compound; space group; case; functional; remark; result
conversion of the ring species cyclo[C(CO)CHCHCHCH]* to cyclo[C(C)CHCHCHCH]* with release of O* onto Rh(211); -; -; optB88-vdW//rev-vdW-DF2; the same calculation in rev-vdW-DF2 missed its lab check; "energy barrier for the surface reaction from the adsorbed initial state 0.94 eV; apparent activation energy relative to the gas-phase reactant -2.66 eV"
gas-phase dissociation GaMe(O2CH) → Ga(O2CH) + CH3; -; -; B2GP-PLYP-D3(BJ)//ωB97X-D3(BJ); not checked against measurements; bond dissociation energy at 0 K 1.02 eV
gas-phase reaction Zr(OtBu)4 → Zr(OtBu)3 + OtBu; -; -; ωB97M(2)//PBE0-D3(BJ); not checked against measurements; BDE_298 486.0 kJ/mol
gaseous SiCl(OMe)2; -; name: chlorodimethoxosilicon; binary-encounter-Bethe (BEB) theory on Hartree-Fock orbitals with an ωB97M-V threshold; not checked against measurements; "electron-impact total ionization cross section (TICS) at 70 eV 13.8 Å²; electron-impact total ionization cross section (TICS) at 100 eV 13.6 Å²; electron-impact total ionization cross section (TICS) at 200 eV 11.1 Å²; electron-impact total ionization cross section (TICS) at 500 eV 6.59 Å²; electron-impact total ionization cross section (TICS) at 1000 eV 4.02 Å²"
reaction Ti(cyclo[CCHCHCHCH])(CH3)2(Cp)* → Ti(CH3)2(Cp)* + cyclo[CCHCHCHCH]* on Si-terminated C54-TiSi2(111); -; -; optB88-vdW//rev-vdW-DF2; "the same calculation in rev-vdW-DF2 missed its lab check; the path may rise further; only an estimate, as no saddle converged"; energy barrier for the surface reaction from the adsorbed initial state 0.90 eV
amorphous In-Ga-Zn oxide (In:Ga:Zn = 4:1:1); -; "O atom (bonded to 3 In; 1.87 Å from the defect) at interstitial H (charge -1; as a hydroxyl; nearest metals Ga at 2.3 Å, In at 2.4 Å, In at 2.6 Å, Zn at 2.7 Å and In at 2.7 Å)"; HSE06 on r²SCAN geometries; "such values missed their lab check; a learned potential made the glass; metals trap two of the electrons, and in HSE06 such forms are almost never as stable as charge +1"; ¹⁷O quadrupole coupling C_Q (eQV_zz/h) 3.83 MHz
MoSi2(110) surface step CHCCH(a) → CHCC(a) + H(a) (tetragonal phase, Mo/Si-terminated); -; -; harmonic transition-state theory on rev-vdW-DF2; "this method missed its lab check on barriers; a much lower path may exist"; "log10 of the rate constant of the forward reaction in s⁻¹ at 200 °C -1.5; log10 of the rate constant of the forward reaction in s⁻¹ at 300 °C 1.3; log10 of the rate constant of the forward reaction in s⁻¹ at 400 °C 3.3; base-10 logarithm of the per-site reverse rate constant in s⁻¹ at 300 °C and unit coverages 6.7"
gaseous ZnHF; -; name: fluorohydridozinc; binary-encounter-Bethe (BEB) theory on Hartree-Fock orbitals with an ωB97M-V threshold; not checked against measurements; "electron-impact ionization rate constant (Maxwellian EEDF, Te = 2 eV) 2.9e-17 m³/s; electron-impact ionization rate constant (Maxwellian EEDF, Te = 3 eV) 3.6e-16 m³/s; electron-impact ionization rate constant (Maxwellian EEDF, Te = 5 eV) 3.2e-15 m³/s; electron-impact ionization rate constant (Maxwellian EEDF, Te = 10 eV) 2.1e-14 m³/s"
bare W(110); -; "reaction triazole → C2H2N3* + H* (by C-H scission; triazole = 1,2,4-triazole), 1.13 nm² cell"; RPBE//r²SCAN+rVV10; not checked against measurements; final-state energy with products adsorbed, relative to reactants at infinite separation -1.33 eV
Ga2O3; C2/m; monoclinic β-gallia structure with a > c > b and β = 104°, tensile loading in the [101] direction, all other stresses zero; r2SCAN; -; "length of the most stretched Ga–O bond at 0% tensile strain 2.016 Å; length of the most stretched Ga–O bond at 1% tensile strain 2.029 Å; length of the most stretched Ga–O bond at 2.5% tensile strain 2.047 Å; length of the most stretched Ga–O bond at 5% tensile strain 2.090 Å; length of the most stretched Ga–O bond at 7.5% tensile strain 2.150 Å; length of the most stretched Ga–O bond at 8.8% tensile strain 2.183 Å"
Pt2Si; I4/mmm; -; PBEsol + defect scattering theory; "not checked against measurements; spin-orbit coupling would change it"; residual resistivity per at.% excess Pt in the dilute limit, with Si vacancies as the compensating defect 7.86 μΩ·cm
amorphous In-Ga oxide (In:Ga = 3:1); -; 18 Ga atoms, defect-free, quenched sample 3; HSE06 on r²SCAN geometries; "such values missed their lab check; a learned potential made the glass"; "overall mean magnitude of the ⁷¹Ga NMR quadrupolar coupling C_Q 17.7 MHz; mean absolute ⁷¹Ga quadrupolar coupling constant C_Q over the 15 sites coordinated by 4 O atoms 18.4 MHz; mean absolute ⁷¹Ga quadrupolar coupling constant C_Q over the 3 sites coordinated by 5 O atoms 14.5 MHz"